## Zn₃SSeTe (Cm, #8), +3.38% [001]/[010] shear strain
CHGNet 0.3.0 (machine-learned potential) results
E$_{strained}$ − E$_{unstrained}$: 1.483 meV per atom
shear stress τ: 0.501 GPa

## Ti2MoSi (Ama2)
r2SCAN+SOC results
near-Fermi-level density of states (DOS, window half-width ≈ 0.2 eV): 1.115 states/eV per atom

## In2BiSbS4 (P2/m)
PET-OMAD-S (machine-learned potential) results
mean atomic volume: 24 A^3/atom

## SnCu$_{10}$Ge (C2/m), under 6 GPa
HSE06 results
calculated band gap: 0.0 eV

## AlGa$_2$HgBa (I-4m2)
PET-MAD-S 1.6 (machine-learned potential) results
lowest optical phonon frequency at Γ (imaginary shown as negative): 47.63 1/cm

## A15 V3Au (Pm-3n), +2.4% biaxial strain in the (001) plane
r2SCAN results
lowest optical phonon frequency at Γ (imaginary shown as negative): 65.58 1/cm

## AlPt$_2$Ti$_2$Sb (I-42d)
PET-OMat-S (machine-learned potential) results
lowest optical phonon frequency at Γ (imaginary shown as negative): 90.86 1/cm
average lattice thermal conductivity at 300 K: 13.79 W/mK
κ$_{lat}$ ⊥ c at 300 K: 14.30 W/mK
c-axis lattice thermal conductivity at 300 K: 12.76 W/mK
isotopically pure lattice thermal conductivity κ$_{pure}$ at 300 K, averaged over x, y and z: 13.93 W/mK

## HgCd$_2$Mg$_2$SeTe$_4$ (Cm), -3% equibiaxial strain in (010)
HSE06 results
calculated band gap: 1.5 eV

## IrCdNaH$_6$ (F-43m)
HSE06 results
ΔE$_f$: -0.3 eV per atom

## Sn$_2$Ni$_2$ScLa (P-3m1), under 3 GPa
rev-vdW-DF2 results
mean atomic volume: 20 A^3/atom

## SnNi$_6$Ta (P4/mmm), +1% equibiaxial strain in (110)
PET-OMat-S (machine-learned potential) results
mean atomic volume: 13 A^3/atom

## InAuHf (F-43m)
rSCAN results
effective mass of electrons: 0.35 m_e